When a Mn atom occupying a Fe lattice site (site 2 of 3) in Fe$_3$Pt$_4$Ni intermetallic (Pmma, no. 51) (site fraction 1/12) is calculated with r²SCAN+rVV10 (remark: doubtful: it includes the strain energy of another functional's geometry), the substitution energy is -0.5 eV.
When Sr$_2$InAs$_2$ (strontium indium arsenide) (Cmc2$_1$, no. 36) is calculated with optB88-vdW (remark: doubtful: it includes the strain energy of another functional's geometry), the energy of formation is -1.0 eV per atom.
We ran r²SCAN+SOC on the (10-10) surface of MgZrSb2 (P-3m1) (3.5 Å film) and found that its work function is 4.4 eV.
When a (001)-oriented surface of Co$_2$PtNi$_2$ intermetallic (C2/m, no. 12) (4.0 Å thick film) is calculated with HSE06 hybrid DFT (remark: doubtful: the run may have ended in a false, metastable or unconverged electronic or spin state), the net moment is 1.3 μB per atom.
We ran r2SCAN meta-GGA on Ga$_2$AgAsS$_2$ (F222, no. 22) and found that its volume is 22 Å³ per atom.
We ran DFT (PBEsol) on V$_3$CrMn intermetallic (C2/c, no. 15) and found that its density of states within about 0.4 eV of the Fermi level is 0.773 states/eV per atom.
When Fr2NbBr6 (Fm-3m) is calculated with r²SCAN+SOC, the calculated band gap is 0.0 eV.
We ran r2SCAN meta-GGA on a neutral Sb vacancy in Ba7BiSb2O2 (I4/mmm) (24-atom cell, from the pure elements) and found that its defect formation energy is 4.4 eV.
When a (001)-oriented surface of La$_3$Ag$_3$In intermetallic (P$\bar{1}$, no. 2) (14.6 Å thick film) is calculated with HSE06 hybrid DFT, the density of states within about 0.2 eV of the Fermi level is 0.767 states/eV per atom.
When a Li atom occupying a Ga lattice site in GaNb$_4$C$_2$P (P$\bar{6}$m2, no. 187) (site fraction 1/4) is calculated with HSE06 hybrid DFT (remark: doubtful: it includes the strain energy of another functional's geometry), the substitution energy is 1.3 eV.
We ran N12 on a neutral V interstitial in V5P3 (P63/mcm) (32-atom cell) and found that its density of states within about 0.4 eV of the Fermi level is 0.869 states/eV per atom.
When Sc2SnGeSb2Te8 (Pm) is calculated with TM, the calculated band gap is 0.5 eV.
We ran SOGGA11 on BaSrPd$_2$Zn$_2$ intermetallic (C2/m, no. 12) and found that its calculated band gap is 0.0 eV.
We ran r2SCAN meta-GGA on Zr$_4$Fe$_3$RuCo$_{16}$ intermetallic (P$\bar{4}$3m, no. 215) and found that its volume is 13 Å³ per atom.
We ran HSE06 hybrid DFT on a (110)-oriented surface of MgSc$_5$Pt$_4$ intermetallic (P4/mmm, no. 123) (9.4 Å thick film) (remark: doubtful: it includes the strain energy of another functional's geometry) and found that its surface energy is 1.2 J/m².
When a (101)-oriented surface of Hf$_2$CN (I4$_1$/amd, no. 141) (8.1 Å thick film) is calculated with HSE06 hybrid DFT, the density of states within about 0.2 eV of the Fermi level is 0.151 states/eV per atom.
We ran HSE06 hybrid DFT on Os3Pd4 (C2/m) and found that its energy of formation is 0.2 eV per atom.
When a Tl atom occupying an Al lattice site (12-fold site) in ScMn$_4$Al$_8$ intermetallic (C2/m, no. 12) (site fraction 1/16) is calculated with r2SCAN meta-GGA, the lattice constant a is 9.961 Å, the lattice constant b is 8.779 Å, the lattice constant c is 4.881 Å, the mean distance from the doped site to its 12 nearest neighbours is 2.793 Å and the change in volume per atom is 2.375 %.
When a neutral Se-site vacancy (site 7 of 9) in Ta$_2$Se$_9$ (tantalum selenide) (P$\bar{1}$, no. 2) (44-atom supercell, Ta-rich conditions) is calculated with PET-OMat-S (machine-learned potential) (remark: doubtful: it includes the strain energy of another functional's geometry), the defect formation energy is -0.1 eV.
We ran DFT-LDA on a neutral Sn-on-Si antisite (site 5 of 7) in Si7Ge4Sn3 (Cm) (42-atom cell, from the pure elements) (remark: doubtful: it includes the strain energy of another functional's geometry) and found that its defect formation energy is 0.1 eV.
We ran r2SCAN meta-GGA on an Ag atom occupying a Li lattice site in LiMnO$_2$ (lithium manganese oxide) (Fddd, no. 70) (site fraction 1/8) and found that its net spin moment of the cell is 0.000 μB and its largest spin moment on one atom is 3.419 μB.
We ran HSEsol on Ti3MoRh2 (P-3m1) and found that its density of states within about 0.4 eV of the Fermi level is 0.284 states/eV per atom.
When a Cr atom occupying a Cu lattice site in CuSiO$_3$ (Pmma, no. 51) (site fraction 1/6) is calculated with r²SCAN+rVV10 (remark: not the ground state), the lattice constant a is 8.959 Å, the lattice constant b is 2.852 Å, the lattice constant c is 4.462 Å, the mean distance from the doped site to its 4 nearest neighbours is 1.919 Å and the change in volume per atom is 0.812 %.
We ran rMS-RPBEl on Mo2WAl3O12 (C2/m) (remark: doubtful: it includes the strain energy of another functional's geometry) and found that its energy of mixing from WAlO4 and MoAlO4 in the Cmmm structure is -39.33 meV/atom.